Computed values

| formula | space group | system | functional | remark | result | lab value |
|---|---|---|---|---|---|---|
| tetragonal LaHf₂Ni | P4/mmm | - | DFT (r2SCAN) | - | density 10.77 g/cm³; mean distance to the nearest neighbour 2.878 Å; lattice constant a 3.272 Å; lattice constant c 7.986 Å; mean distance from the Hf site to its 5 nearest neighbours 2.790 Å | - |
| rhombohedral La₂OCl | R3̄m | - | DFT (r2SCAN) | - | density 6.473 g/cm³; mean distance to the nearest neighbour 2.676 Å; lattice constant a 3.726 Å; lattice constant c 21.08 Å; mean distance from the O site to its 6 nearest neighbours 2.559 Å | - |
| cubic indium(III) nitride | - | -1% [110] uniaxial strain | DFT (r2SCAN) | - | density 6.853 g/cm³; mean distance to the nearest neighbour 2.163 Å; shortest distance from N to its first shell of neighbours 2.163 Å; longest distance from N to its first shell of neighbours 2.166 Å; mean transverse strain 0.321 % | unstrained InN (cubic, F-43m): density 6.97 g/cm³ (X-ray) |
| NbTaW4 | Cmmm | - | DFT (r2SCAN) | - | density 16.93 g/cm³; mean distance to the nearest neighbour 2.755 Å; lattice constant a 4.525 Å; lattice constant b 9.666 Å; lattice constant c 4.525 Å; mean distance from the Nb site to its 8 nearest neighbours 2.799 Å | - |
| tetragonal Cs₃AgAuI | I4/mmm | - | DFT (r2SCAN) | - | density 5.214 g/cm³; mean distance to the nearest neighbour 3.830 Å; lattice constant a 6.310 Å; lattice constant c 26.57 Å; mean distance from Au to its 14 nearest neighbours 4.081 Å; mean distance from Ag to its 14 nearest neighbours 4.081 Å | - |
| rhombohedral dititanium nitride | R3̄m | - | DFT-PBEsol | - | density 4.982 g/cm³; mean distance to the nearest neighbour 2.057 Å; lattice constant a 2.991 Å; lattice constant c 14.17 Å; mean distance from the Ti site to its 3 nearest neighbours 2.057 Å | Ti2N (P42/mnm): density 4.91 g/cm³ (X-ray density) |
| InGa3S4Te2 | Cm | - | DFT (r2SCAN) | - | density 4.258 g/cm³; mean distance to the nearest neighbour 2.375 Å; lattice constant a 12.51 Å; lattice constant b 7.163 Å; lattice constant c 7.397 Å; β of the conventional cell 123.7 ° | - |
| orthorhombic ordered TiGe₀.₅Si₀.₅ | Pmma | - | DFT (r2SCAN) | - | density 4.662 g/cm³; mean distance to the nearest neighbour 2.600 Å; lattice constant a 6.378 Å; lattice constant b 3.565 Å; lattice constant c 6.155 Å; mean distance from the Ti site to its 10 nearest neighbours 2.910 Å | - |
| Al5PAs2Sb2 | Imm2 | - | hybrid DFT (HSE06) | - | density 3.743 g/cm³; mean distance to the nearest neighbour 2.496 Å; lattice constant a 4.124 Å; lattice constant b 4.125 Å; lattice constant c 29.17 Å; mean distance from the Al site to its 4 nearest neighbours 2.528 Å | - |
| triclinic LiSrCuCl₃F₃ | P1 | - | DFT (r2SCAN) | not the ground state | density 3.414 g/cm³; mean distance to the nearest neighbour 2.126 Å; lattice constant a 5.546 Å; lattice constant b 5.592 Å; lattice constant c 5.723 Å; mean distance from F to its 2 nearest neighbours 2.009 Å | - |
| monoclinic Ca₄ZnCuO₆ | C2/m | - | DFT (r2SCAN) | - | density 4.227 g/cm³; mean distance to the nearest neighbour 2.061 Å; lattice constant a 4.986 Å; lattice constant b 12.33 Å; lattice constant c 4.985 Å; β of the conventional cell 99.07 ° | - |
| trigonal VWSi₂C₄ | P3m1 | - | DFT (r2SCAN) | - | density 6.316 g/cm³; mean distance to the nearest neighbour 1.905 Å; lattice constant a 3.100 Å; lattice constant c 10.71 Å; mean distance from the V site to its 4 nearest neighbours 1.931 Å | - |
| cubic trinickel silicide | Pm3̄m | +2% [110] uniaxial strain | DFT (r2SCAN) | - | density 8.083 g/cm³; mean distance to the nearest neighbour 2.446 Å; shortest distance from Ni to its first shell of neighbours 2.446 Å; longest distance from Ni to its first shell of neighbours 2.499 Å; mean transverse strain -0.560 % | unstrained Ni3Si (Cu3Au type, Pm-3m): density 7.905 g/cm³ |
| rhombohedral SrCdC₂N₄ | R3̄m | 2/2 SL | DFT-PBEsol | - | density 3.897 g/cm³; mean distance to the nearest neighbour 1.548 Å; lattice constant a 3.732 Å; lattice constant c 59.37 Å; mean distance from Cd to its 6 nearest neighbours 2.423 Å; mean distance from Sr to its 6 nearest neighbours 2.551 Å | - |
| monoclinic Ta₂RuCN₂ | Pm | - | DFT (r2SCAN) | - | density 12.14 g/cm³; mean distance to the nearest neighbour 2.022 Å; lattice constant a 5.032 Å; lattice constant b 2.923 Å; lattice constant c 5.261 Å; β of the conventional cell 117.2 ° | - |
| monoclinic Mg₂V₂IBr₇ | Cm | - | r2SCAN+D3(BJ) | not the ground state | density 4.273 g/cm³; mean distance to the nearest neighbour 2.661 Å; lattice constant a 12.72 Å; lattice constant b 7.696 Å; lattice constant c 9.168 Å; β of the conventional cell 133.6 ° | - |
| hexagonal ZrAgGa | P6₃/mmc | - | DFT (r2SCAN) | - | density 8.132 g/cm³; mean distance to the nearest neighbour 2.743 Å; mean distance from Zr to its 14 nearest neighbours 3.047 Å | - |
| tetragonal Sc₃CuNi₂ | P4/mmm | - | DFT (r2SCAN) | - | density 5.450 g/cm³; mean distance to the nearest neighbour 2.740 Å; lattice constant a 3.172 Å; lattice constant c 9.564 Å; mean distance from the Cu site to its 14 nearest neighbours 2.967 Å | - |
| Cu4SeO | P-43m | - | hybrid DFT (HSE06) | - | density 5.417 g/cm³; mean distance to the nearest neighbour 1.922 Å; mean distance from O to its 4 nearest neighbours 1.856 Å; mean distance from Se to its 4 nearest neighbours 2.256 Å | - |
| SrMg2P2 | I4/mmm | - | hybrid DFT (HSE06) | - | density 2.921 g/cm³; mean distance to the nearest neighbour 2.738 Å; lattice constant a 4.147 Å; lattice constant c 13.11 Å; mean distance from the Mg site to its 4 nearest neighbours 2.568 Å | - |
| cubic antiperovskite Mg₃NSb | - | -1.6% biaxial strain parallel to (001) | DFT (r2SCAN) | - | density 4.333 g/cm³; mean distance to the nearest neighbour 2.324 Å; shortest distance from Sb to its first shell of neighbours 3.020 Å; longest distance from Sb to its first shell of neighbours 3.061 Å; strain normal to the (001) plane 1.061 % | - |
| orthorhombic Sc₂NiZn | Amm2 | - | DFT (r2SCAN) | - | density 5.025 g/cm³; mean distance to the nearest neighbour 2.650 Å; lattice constant a 4.248 Å; lattice constant b 3.298 Å; lattice constant c 10.09 Å; mean distance from the Sc site to its 7 nearest neighbours 2.779 Å | - |
| Pb3MgSeTe3 | Amm2 | - | hybrid DFT (HSE06) | - | density 7.168 g/cm³; mean distance to the nearest neighbour 2.936 Å; lattice constant a 4.467 Å; lattice constant b 12.43 Å; lattice constant c 9.242 Å; mean distance from the Mg site to its 4 nearest neighbours 2.815 Å | - |
| rhombohedral GeTiO₃ | R3̄ | - | DFT (r2SCAN) | - | density 3.856 g/cm³; mean distance to the nearest neighbour 1.907 Å; lattice constant a 4.977 Å; mean distance from the Ge site to its 6 nearest neighbours 2.691 Å | - |